| crystal | space group | system | theory | remark | result |
|---|---|---|---|---|---|
| orthorhombic PtScSi | Pnma, #62 | - | GGA-PBEsol | - | magnetic moment 0.00 μB per atom |
| LiNbO3-type magnesium metastannate | - | - | r²SCAN+rVV10 | - | density-of-states mass of the electrons 0.32 mₑ; density-of-states mass of the holes 9.28 mₑ; electrons' least distance to the next band, among the states near their edge 3.81 eV; electron mass in the lightest direction 0.32 mₑ; electron mass in the heaviest direction 0.34 mₑ; distance from the electrons' edge to the other spin's 0.00 eV |
| tetragonal CuInMg₂S₄ | I4̄2m, #121 | - | HSE | - | calculated least direct gap 2.41 eV; calculated band gap with spin-orbit coupling 2.39 eV |
| hexagonal La₅Sb₃ | P6₃/mcm, #193 | - | revTPSS | - | density 6.78 g/cm³; states at Fermi level 1.12 per eV per atom |
| trigonal BaCd₂Cl₆ | P3̄1m, #162 | - | r²SCAN+rVV10 | - | calculated band gap 4.64 eV |
| cubic FeTeTi | F4̄3m, #216 | Co replacing Fe (Co_Fe) | the study of a defect (r²SCAN, against HSE06's band edges) | - | defect's formation energy in mid-gap, under the growth that favours it 0.04 eV |
| tetragonal Mg₃MnO₄ | I4/mmm, #139 | - | r²SCAN+U | - | largest atomic moment 4.16 μB; magnetisation 0.00 T; lead of parallel spins over the best other order -48 meV per magnetic atom |
| triclinic FeHg₈Te₁₂Zn₃ | P1, #1 | - | r²SCAN+rVV10 | - | largest atomic moment 3.31 μB; magnetisation 0.00 T; lead of parallel spins over the best other order -9 meV per magnetic atom |
| orthorhombic S₄Sn₂Ti | Pbam, #55 | - | r²SCAN+rVV10 | - | volume 24.7 Å³ per atom |
| tetragonal Cd₁₅Se₃₂SrZn₁₆ | I4̄m2, #119 | - | HSEsol | - | density 5.48 g/cm³; energy above competing phases 33 meV/atom |
| trigonal Mg₄Nb₂O₉ | P3̄c1, #165 | Be interstitial (Beᵢ) | r²SCAN, against HSE06's band edges | - | defect's donor level, below the conduction-band bottom 0.90 eV; defect's deepest level, from the nearer band edge 0.90 eV |
| (1 1 1) cubic AuGaZn surface | F4̄3m, #216 | - | RPBE | relaxed again to a volume 8% larger than its try's | adsorption energy of H by RPBE 0.23 eV |
| Sr4TiN4 | P-1 | (110) surface | r²SCAN | - | surface energy 0.84 J/m² |
| Sr2NiWO6 | I4/m | - | r²SCAN+U | - | energy of a vacancy of O in a face 4.46 eV |
| monoclinic Mo₂NiP | P2₁/m, #11 | - | r²SCAN | - | formation energy -0.27 eV per atom |
| monoclinic Al₃N₄Sc | Cm, #8 | Li interstitial (Liᵢ) | the study of a defect (r²SCAN, against HSE06's band edges, with one trapped carrier's self-interaction removed) | - | defect's formation energy in mid-gap, under the growth that favours it 0.31 eV; interstitial's formation energy in mid-gap, from its element 0.31 eV |
| Ca2Zr2O5Cl2 | I4/mmm | - | HSE | - | calculated least direct gap 5.96 eV; calculated band gap with spin-orbit coupling 5.59 eV |
| K2CeO3 | C2/m | - | r²SCAN | - | shear modulus 33 GPa; Young's modulus 84 GPa |
| orthorhombic SiS (silicon monosulfide) | Pnma, #62 | - | HSE | - | calculated least direct gap 1.39 eV |
| Te2O5 | P21 | - | derived from HSE06, and from the study of self-trapping (r²SCAN+rVV10, with the carrier's self-interaction removed), with any spin-orbit correction | - | calculated band gap, with any spin-orbit shift, less the depth of the self-trapped hole's level 1.58 eV |
| tetragonal Ba₄O₁₀Zr₃ | I4/mmm, #139 | - | G0W0 with spin-orbit coupling | - | calculated band gap 5.23 eV |
| triclinic Ba₈Ca₇F₅₆Mo₈Sr | P1, #1 | - | r²SCAN+U | - | shear modulus 19 GPa; Young's modulus 51 GPa |
| orthorhombic Nb₂Ni₄O₉ | Pbcn, #60 | neutral O vacancy (V_O) | r²SCAN+U+rVV10 | - | change of the net moment by a vacancy 0.00 μB |
| Fe5Ni3 | P4/mmm | (112) surface | r²SCAN | on (112), next to Fe and Ni | energy of H2O's fragments side by side in r2SCAN -1.50 eV |